Calculated properties

crystal, space group, system, method, remark, result
amorphous In-Ga oxide (In:Ga = 3:1), -, "In atom (bonded to 6 O; 2.74 Å from the defect) at interstitial H (charge -1; as H on metal; nearest metals In at 1.8 Å, Ga at 2.1 Å, In at 2.7 Å, In at 2.9 Å and In at 3.3 Å)", LAK on r2SCAN geometries, "such values missed their lab check, which had only other elements; a learned potential made the glass; usually not the lowest form at this charge", ¹¹⁵In C_Q 311 MHz
amorphous InGaZnO4 cooled from the melt at 3 K/ps, -, "O atom (bonded to 2 In and 2 Zn; 3.15 Å from the defect) at an O vacancy (charge +2; the missing O was bonded to 1 In and 1 Ga; nearest metals In at 2.3 Å, Zn at 2.9 Å, Ga at 3.1 Å, In at 3.2 Å and In at 3.3 Å)", DFT (r2SCAN), such values missed their lab check; a learned potential made the glass; includes a lasting rearrangement of the glass, C_Q(¹⁷O) -2.32 MHz; electric field gradient asymmetry parameter 0.32
"InP(110) slab, initially bare, with I surface coverage of 12.2 atoms per square nanometre", -, A = 1.47 nm² per surface cell, r2SCAN+rVV10, "a lower structure may exist; a rebuilt layer, which a real surface needn't reach", "⟨q_Bader⟩ before modification, lifted surface P bonded to 1 added I -0.82 e; final mean Bader charge on lifted surface P with 1 bonds to added I -0.04 e; mean intact P–In back-bond length prior to modification for a raised surface P atom that binds 1 added I 2.509 Å; average post-modification P–In bond distance over the unbroken backbonds of lifted surface P coordinated to 1 added I 2.604 Å"
amorphous HfO2 with 6.7 OH groups/nm², -, "surface Hf atom (bonded to 6 O, and to N of the adsorbate; 1.4 Å below the adsorbate-free surface's top heavy atom) beside intact adsorbed Ta(NMe2)5, areal coverage of 0.84 per square nanometer", r2SCAN ΔSCF on r2SCAN+rVV10 geometries, "its lab check passed, but had no case like this; one small patch, and a learned potential made the glass; its calibration, in a metal, may not carry over; a bond of the surface opens; less sure for a transition metal in a compound", binding energy E_b of the hafnium 4f7/2 level with respect to the vacuum level of the surface without adsorbates (calibrated to one measured line) 21.06 eV
hydrogenated a-Si containing 10 atomic percent hydrogen (represented by H12Si108), -, "reaction Si-Si + H2S → Si-SH + H-Si of one molecule with one Si-Si bond, at one 2.35 Å bond picked for a low transition state, with the attacked Si bonded to 4 Si, and the leaving Si to 4 Si at angles of 99°, 104° and 119° to the bond, in the product", r2SCAN+rVV10, a learned potential made the glass; other bonds change too, "internuclear distance r(Si–Si), attacked atom to leaving atom 3.08 Å; d(Si–S) between the attacked atom and the S from the molecule 2.12 Å; d(S_molecule–H_transferred) 3.03 Å; Si···H distance (leaving atom to transferred atom) 1.60 Å"
Al(CH3CH(CH2)CH3)2(iPr-amd) adsorbed on Al-terminated NiAl(100), -, "iPr-amd: N,N'-diisopropylacetamidinate", r2SCAN+rVV10//rev-vdW-DF2, the same calculation in rev-vdW-DF2 missed its lab check, "adsorbate binding energy (negative = attractive) -2.28 eV; ΔE_form (ref. Al(s), CH4(g), NH3(g), H2(g)) 9.73 eV"
"lutetium-doped ZrO2, monoclinic P21/c polymorph, 6.25% cation-site substitution, 1.56% of O sites vacant as compensation", -, "-2% biaxial strain relative to the polar phase's (001) plane, lowest-energy orientation for this phase, one Zr30Lu2O63 SQS cell", DFT (r2SCAN), not checked against measurements, film energy relative to the polar orthorhombic phase (Pca2_1) film -33.5 meV per formula unit
"Si-N bond breaking by acid hydrolysis (H3O⁺ in water, Si3N4 cluster model Si(NH2)3-NH2)", -, "1 additional explicit water molecule(s), etchant 1 mol/L, associative pathway", B3LYP-D4/C-PCM, this method missed its lab check; with so few waters the barrier may be far off; ωB97M-V's Si-N barriers are far below those from measured etch rates, ΔG(lower → upper point) at T = 25 °C using the barrier-determining pair from ωB97M-V 24.2 kJ/mol
Ti(CH3)Cl3/AlH3(N(CH3)3) thermal ALD process for Al3Ti on Al-terminated Al3Ti(110), -, "doses: 10 Pa for 2 s then 100 Pa for 10 s, with 5 s purges", a mean-field microkinetic model on optB88-vdW//rev-vdW-DF2 (worse than guessing on published processes), "this model missed its lab check; growth from the precursor alone may be false; the model has no sink for the precursor's carbon, so any that stays limits growth; saturation is unsure, as dense layers rebuild the surface; the cycles deposit an excess of the co-reactant's metal, off the film's composition, with solid Al4C3 favoured; the co-reactant alone keeps depositing its own metal", net Al atom uptake per ALD cycle at 100 °C 190000 atoms/nm²; net Ti atom uptake per ALD cycle at 100 °C 1.4 atoms/nm²
amorphous In2O3, -, "In atom (bonded to 5 O at 2.03 to 2.21 Å), quenched, defect-free, sample ID 7", DFT (r2SCAN), "such values missed their lab check, which had only other elements; a learned potential made the glass", ¹¹⁵In C_Q -194 MHz; electric field gradient asymmetry parameter 0.42
"ZnO(0001) (wurtzite, hydroxylated, 5.6 bridging OH/nm²)", -, "surface O atom (bonded to 2 Zn, and to Ga of the adsorbate; 0.1 Å above the adsorbate-free surface's top heavy atom) beside the adsorbed product of the step O-H* + O-GaMe2* → (O)2GaMe* + CH4 (earlier: GaMe3 binds at O-H and loses Me as CH4), areal coverage of 0.92 per square nanometer", PBEsol ΔSCF on r2SCAN+rVV10 geometries, "its lab check passed, but had no case like this; the slab has an unscreened polarization field; the slab's own field lowers the top's lines by roughly 0.2 eV against the substrate's; the product may have lower forms", binding energy E_b of the oxygen 1s level with respect to the vacuum level of the surface without adsorbates (calibrated to one measured line) 532.68 eV; O 1s core-level shift with respect to the substrate line -0.84 eV
gas-phase dissociative ionization e⁻ + ScCl3(PMe3) → ScCl3 + PMe3⁺ + 2 e⁻, -, -, PBE0-D3(BJ)//ωB97X-D3(BJ), not checked against measurements, thermochemical onset at 0 K 9.23 eV
β-Ga2O3, C2/m, "Ti on Ga's site next to interstitial O, charge 0, spin 1/2, on the Ga site with 6 O at a mean 2.00 Å, about C1 symmetry, nucleus: Ga with 4 O at 1.83 to 1.90 Å, 2.38 Å from the atom with the most spin", DD-PBE0 on HSE06 geometries, this charge is never the stable one, ⁶⁹Ga nuclear quadrupole coupling eQV_zz/h 25.0 MHz; Voronoi atomic spin population ρ -0.005 electrons
zircon-type ZrSiO4, -, Si-site Ta (TaSi), G₀W₀@r2SCAN + r2SCAN relaxation energies, "spin-orbit coupling matters here, and is left out; less sure for a partly filled d or f shell; the host's gap may be too narrow; not converged with the cell's size; not checked against measurements", (0/+1) CTL above the VBM 5.72 eV
monoclinic (P21/c) ZrO2 with uncompensated vacancies on 3.12% of the O sites, -, "clamped to the polar phase's (001) plane at +2% biaxial strain, in its own lowest orientation, Zr32O62 cell", r2SCAN+rVV10, -, average QTAIM atomic charge of O -1.34 e
interstitial hydrogen in amorphous indium silicon zinc oxide (In:Si:Zn = 3:1:2), -, "in charge state -1, bonded as H–O(Zn)(In)2 with O–Zn 2.04 Å and O–In 2.17, 2.20 Å, next O 1.58 Å from H", DFT (r2SCAN), a learned potential made the glass; this method's wavenumbers just missed their lab check, harmonic O–H stretch wavenumber 2797 cm-1; r(O–H) 1.010 Å; q_Bader(H) 0.62 e